First-principles data

SrCa2Se3 (space group P-3m1), at 600 K; r2SCAN+rVV10; frequency below which phonons contribute 50% of κ_L in 100 nm grains: 85 cm^-1; frequency below which phonons contribute 90% of κ_L in 100 nm grains: 133 cm^-1
LaPtO3 (space group Pbcm), at 300 kelvin; r2SCAN; frequency below which phonons contribute 50% of κ_L in 100 nm grains: 67 cm^-1; frequency below which phonons contribute 90% of κ_L in 100 nm grains: 264 cm^-1
Zn2SnGeAs4 (space group I-4), at 600 kelvin; r2SCAN; frequency below which phonons contribute 50% of κ_L in 100 nm grains: 57 cm^-1; frequency below which phonons contribute 90% of κ_L in 100 nm grains: 126 cm^-1
SrP2O6 (space group P21/c), at 300 K; r2SCAN; frequency below which phonons contribute 50% of κ_L in 100 nm grains: 77 cm^-1; frequency below which phonons contribute 90% of κ_L in 100 nm grains: 559 cm^-1
CaZnOSe (space group P63mc), at 300 K; r2SCAN; frequency below which phonons contribute 50% of κ_L in 100 nm grains: 77 cm^-1; frequency below which phonons contribute 90% of κ_L in 100 nm grains: 237 cm^-1
CuMgO2 (space group I41/amd), at 600 K; r2SCAN; frequency below which phonons contribute 50% of κ_L in 100 nm grains: 139 cm^-1; frequency below which phonons contribute 90% of κ_L in 100 nm grains: 403 cm^-1
Ga(SO4)F (space group P-1), at 600 K; r2SCAN; frequency below which phonons contribute 50% of κ_L in 100 nm grains: 89 cm^-1; frequency below which phonons contribute 90% of κ_L in 100 nm grains: 306 cm^-1
GaTaO4 (space group Pnc2), at 300 K; r2SCAN; frequency below which phonons contribute 50% of κ_L in 100 nm grains: 91 cm^-1; frequency below which phonons contribute 90% of κ_L in 100 nm grains: 327 cm^-1